{"compound": "La6CN2", "space_group": "C2/m", "method": "r2SCAN+rVV10", "magnetic moment [μB/atom]": 0.10}
{"compound": "MnGeCl4", "space_group": "C2/m", "method": "r2SCAN+U+rVV10", "magnetic moment [μB/atom]": 0.00}
{"compound": "C22H8F8", "space_group": "P-1", "system": "V_C, 2i site at (0.37, 0.57, 0.68)", "method": "HSE", "transition level above valence band (0/-1) [eV]": 3.17, "transition level below conduction band (0/-1) [eV]": 0.26}
{"compound": "CuAlTeSe", "space_group": "Cc", "system": "(110) facet, Cu-terminated, with Te beneath, from the bulk band edges", "method": "r²SCAN", "electron affinity [eV]": 3.44}
{"compound": "AgRuF7", "space_group": "P21/c", "system": "V_F (q = 0), Wyckoff 4e, x = 0.03, y = 0.62, z = 0.73, fluorine-rich growth conditions", "method": "r2SCAN+rVV10", "formation energy [eV]": 1.87}
{"compound": "Sc4SeS2", "space_group": "R-3m", "system": "(10-11) facet, S-terminated, with Sc and Se beneath", "method": "r²SCAN", "work function [eV]": 3.64}
{"compound": "LaGaOS2", "space_group": "Pbcm", "system": "N_O", "method": "r2SCAN with HSE06 band edges", "remark": "further charges may be stable", "unpaired electrons (charge 0)": 1, "unpaired electrons (charge -1)": 0.00}
{"compound": "Y4Rh9Ge5", "space_group": "R-3m", "system": "(10-11) facet, terminated by half a plane of Y, with Rh, Y and Rh beneath", "method": "r²SCAN", "work function [eV]": 3.43}
{"compound": "Co3Fe(PO4)4", "space_group": "Pm", "system": "(010) facet, terminated by 2 O, with CoFeP2O4 beneath, from the bulk band edges", "method": "r2SCAN+U", "electron affinity [eV]": 7.31}
{"compound": "ordered Hf0.5Zr0.5O2", "space_group": "Pc", "system": "Y_Hf-Y_Hf associate, ordered alloy structure", "method": "HSE", "remark": "the host may rearrange around Y_Hf–Y_Hf(+1); the host may rearrange around Y_Hf(+1)", "binding energy (positive if they attract) (Y_Hf(0) + Y_Hf(+1) → Y_Hf–Y_Hf(+1)) [eV]": 0.22}
{"compound": "BiAl2S4", "space_group": "P4/nnc", "system": "F_S", "method": "r2SCAN with HSE06 band edges", "zero phonon line (hole capture at charge 0) [eV]": 2.33, "relaxation energy (hole capture at charge 0) [eV]": 0.92, "mean phonon energy (hole capture at charge 0) [meV]": 25, "lower bound on the Huang Rhys factor (hole capture at charge 0)": 37.1, "classical barrier to nonradiative capture (hole capture at charge 0) [eV]": 0.54, "emission peak if radiative (hole capture at charge 0) [eV]": 1.41}
{"compound": "Zr5Al3C", "space_group": "P63/mcm", "system": "(10-10) facet, Al-terminated, with Zr beneath", "method": "r²SCAN", "tensile surface stress averaged over directions [N/m]": 2.2}